Computed values

compound, case, method, remark, result
"heavily selenium-doped BAs (F-43m, 1.1×10²¹ dopant atoms/cm³ on 3.12% of the arsenic sites)", "periodic array of neutral dopants, at the undoped r2SCAN lattice, no spin-orbit coupling", r²SCAN, not checked against measurements, Fermi level relative to the conduction band minimum 0.283 eV
interstitial O near the interface of amorphous Al2O3 on amorphous InGaZn4O7, "6.7 Å into the amorphous InGaZn4O7 from interface 1, bonded to 2 O at charge +2, bonded to 1 Ga + 1 In + 2 Zn at charge -2", HSE06, one site in one model; the glass itself may hold the carrier; this method missed its lab check; includes rebonding, mass-weighted structural difference between the equilibrium geometries in charge states +2 and 0 17.7 amu^½ Å